First-principles data

bilayer of α-In2Se3-type Al2Te3 (fourfold side down) on α-In2Se3-type Al2Te3 (fourfold side up) sliding from AcBbA BaAcB to AcBbA CbBaC stacking, site letters run upward through the stack, cations lowercase and anions uppercase; LDA (remark: not checked against measurements; a change to the β form may be easier than sliding); sliding barrier (out of AcBbA CbBaC stacking) 21.93 meV per unit cell; sliding barrier per area (out of AcBbA CbBaC stacking) 1.555 meV/Å²; sliding barrier (out of AcBbA BaAcB stacking) 17.49 meV per unit cell
amorphous Ga-Zn-O with Ga:Zn = 2:1, O atom (bonded to 2 Ga and 1 Zn; 3.15 Å from the defect) at an O vacancy holding one H (charge +1; as H on metal; the missing O was bonded to 2 Ga and 1 Zn; nearest metals Ga at 1.7 Å, Zn at 1.8 Å, Ga at 3.0 Å, Zn at 3.3 Å and Ga at 3.5 Å); HSE06 on r2SCAN geometries (remark: such values missed their lab check; a learned potential made the glass); quadrupole coupling C_Q of ¹⁷O 4.92 MHz
gas-phase Rh(C2H4)2(acac) + SiH2Cl2 oxidative addition yielding Rh(SiH2Cl)(C2H4)2(acac)Cl, acac: acetylacetonate; transition-state theory with Eckart tunneling on r2SCAN-D4//ωB97X-D3(BJ) (remark: the same calculation in ωB97M-V missed its lab check on rates; part of the path wasn't followed, so the barrier may be higher; may be far slower at low pressure); log10 of the rate constant in cm³ molecule⁻¹ s⁻¹ (100 °C, high-pressure limit) -23.5; log10 of the rate constant in cm³ molecule⁻¹ s⁻¹ (200 °C, high-pressure limit) -21.8; log10 of the rate constant in cm³ molecule⁻¹ s⁻¹ (300 °C, high-pressure limit) -20.6; log10 of the rate constant in cm³ molecule⁻¹ s⁻¹ (400 °C, high-pressure limit) -19.8
Si-Si bond breaking in SiH(OH)-Si by HF/H3O⁺ in water, edge site, ten-atom Si cage with H termination, (100)-face cluster model, 3 additional explicit water molecules, 1 M preassociated etchant, associative pathway; r2SCAN-D4/SMD//B3LYP-D4 (remark: this method missed its lab check; the change with temperature is unreliable); log10 of the Eyring rate per bond in s⁻¹ (80 °C, 1 mol/L of preassociated etchant) -3.8
unpassivated Si(111) surface in the 2×2 adatom–rest-atom structure, C atom (in C2H6Ga; bonded to 3 H and Ga; one of 2 alike) of reacted GaMe3 (split into C2H6Ga (on Si) and CH3 (on Si)), surface concentration Γ = 0.65 nm⁻²; HSE06 ΔSCF on r2SCAN+rVV10 geometries (remark: its lab check passed, but had no case like this; the real surface's full reconstruction is left out; other products may be lower); core-level C 1s binding energy (from the vacuum level of the adsorbate-free surface, calibrated to one measured line) 288.69 eV
HfO2/SiO2/strained-Si0.75Ge0.25(001) stack (Si in-plane lattice parameter), Si atom (bonded to 1 N at 1.84 Å, 2 Si at 2.38 to 2.49 Å and 1 Ge at 2.53 Å; bonded to the added N; 1.8 Å into the Si0.75Ge0.25 from the Si0.75Ge0.25/SiO2 interface at the channel's upper face) at N on Si's site with added H (charge 0; 3.2 Å into the Si0.75Ge0.25 from the Si0.75Ge0.25/SiO2 interface at the channel's upper face) in a stack; PBEsol ΔSCF on HSE06 geometries (remark: atoms' shifts narrowly missed their lab check; one small model of the interface; the alloy is an ordered stand-in; the frozen core made Si's shifts 12% too large in test molecules); core-level Si 2p binding-energy shift (relative to the mean line inside the Si0.75Ge0.25 without the defect) 0.86 eV; initial-state part of the Si 2p shift (relative to the mean line inside the Si0.75Ge0.25 without the defect) 0.70 eV; final-state (screening) part of the Si 2p shift (relative to the mean line inside the Si0.75Ge0.25 without the defect) 0.16 eV
bare (0001)-oriented slab of hexagonal La2O3, Cl atom (bonded to 3 La of the surface) of reacted SiMe3Cl (split into C3H9Si (on O) and Cl (on La)), surface concentration Γ = 0.83 nm⁻²; r2SCAN on r2SCAN+rVV10 geometries (remark: other products may be lower); Bader charge of Cl (ground state) -0.79 e
α-cristobalite SiO2(101) with 4.9 single silanols per nm², band of the O-H stretch of hydrogen-bonded OH bonded to Si (mixed with the O-H stretch of weakly hydrogen-bonded OH bonded to Hf and Si; one mode per cell) at the reacting site after the step O-HfCl3* + Me2NNH2 → O-HfCl2(NHNMe2)* + HCl (earlier: HfCl4 binds at O-H and loses Cl as HCl), 1.6 nm² cell; PBEsol (remark: not checked against measurements; the product may have lower forms); infrared intensity (per cell, field normal to the surface) 240 km/mol
a-InGaZnO4 surface at a coverage of 6.9 OH/nm², band of the O-H stretch of hydrogen-bonded OH bonded to Hf and In (one mode per cell) at the reacting site before the step O-H* + O-HfCl3* → (O)2HfCl2* + HCl (earlier: HfCl4 binds at O-H and loses Cl as HCl), 1.2 nm² per periodic cell; PBEsol (remark: not checked against measurements; one small patch, and a learned potential made the glass; rough, from few k-points); infrared intensity (per cell, summed over both in-plane directions) 1400 km/mol
unsupported 6-cation-layer Hf0.5Zr0.5O2 (-111) slab cleaved from the monoclinic P21/c phase, Hf/Zr planar ordering, bare, 1 Ca_Hf and 1 V_O per 44 Å² cell, dopants in the central layers; r2SCAN on r2SCAN+rVV10 geometries (remark: not checked against measurements); solution energy (taking up rock-salt CaO and giving off monoclinic HfO2) 1.477 eV per Ca; magnitude of the change on doping in the vacuum-level step 0.12 eV
wet-chemical Si-H bond oxidation by aqueous H2O2 in a Si(SiH3)3-H cluster representing silicon, no further explicit waters, etchant at 1 mol/L, one-step oxidation; ωB97M-V/SMD//B3LYP-D4 (remark: this method missed its lab check); electronic energy of the reactant complex relative to the separated reactants -13.9 kJ/mol; electronic energy of the product complex relative to the separated reactants -428.5 kJ/mol
clean rhenium (0001) surface, ordered monolayer of the amine C12H27N (R-NH2 → RNH2*, R = dodecyl), molecular coverage 4.36 nm⁻², 2 per periodic cell; optB88-vdW on rev-vdW-DF2 geometries (remark: not checked against measurements); reaction energy per molecule (from the uncoated surface and the gas, negative if favourable) -2.30 eV